Calculated properties

ωB97M-V//ωB97X-D3(BJ) gives the unimolecular decomposition IF2⁻ → F + IF⁻ in vacuum (remark: not checked against measurements) a D(0 K) of 3.94 eV.

ωB97M-V//ωB97X-D3(BJ) gives the gas-phase dissociation RhCp(thf)⁻ (in loosely held pieces) → RhCp⁻ + THF (thf: tetrahydrofuran) (remark: not checked against measurements; a ground state's spin is unsure) a D(0 K) of 0.27 eV.

ωB97M-V//ωB97X-D3(BJ) gives the gas-phase dissociation TiEtCl3⁻ → TiCl3 + C2H5⁻ (remark: not checked against measurements) a D(0 K) of 4.62 eV.

ωB97M-V//ωB97X-D3(BJ) predicts that the gas-phase dissociation 1,3-C4F6⁻ → CF2CFCCF2⁻ + F (parent molecule: hexafluoro-1,3-butadiene) (remark: not checked against measurements) has a D(0 K) of 2.58 eV.

ωB97M-V//ωB97X-D3(BJ) gives the gas-phase dissociation TiCl(OMe)⁻ → TiCl + OCH3⁻ (remark: not checked against measurements) a D(0 K) of 4.23 eV.

ωB97M-V//ωB97X-D3(BJ) predicts that the gas-phase dissociation CHF=CF⁻ → CHFC⁻ + F (parent molecule: 1,2-difluorovinyl radical) (remark: not checked against measurements) has a D(0 K) of 4.66 eV.

ωB97M-V//ωB97X-D3(BJ) predicts that the gas-phase dissociation C3F6⁻ → CF2CFCF2 + F⁻ (parent molecule: hexafluoropropene) (remark: not checked against measurements) has a D(0 K) of 1.99 eV.

ωB97M-V//ωB97X-D3(BJ) gives the gas-phase dissociation IrO2Cl2⁻ → IrOCl2 + O⁻ (remark: not checked against measurements; unsure, as CCSD(T) disagrees) a D(0 K) of 5.71 eV.

ωB97M-V//ωB97X-D3(BJ) gives the SbH2⁺ + F dissociation channel of the isolated, rearranged SbH2F⁺ ion (remark: not checked against measurements) a D(0 K) of 3.61 eV.

ωB97M-V//ωB97X-D3(BJ) predicts that the unimolecular gas-phase decomposition of the rearranged RhH2F monocation to RhHF + H⁺ (remark: not checked against measurements; a ground state's spin is unsure) has a D(0 K) of 6.84 eV.

ωB97M-V//ωB97X-D3(BJ) gives the fragmentation of gas-phase C2F5⁺ to CF2⁺ and neutral CF3 (parent molecule: pentafluoroethyl radical) (remark: not checked against measurements) a D(0 K) of 4.63 eV.

ωB97M-V//ωB97X-D3(BJ) gives the gas-phase dissociation In(NCO)⁻ → In + NCO⁻ (remark: not checked against measurements) a D(0 K) of 1.26 eV.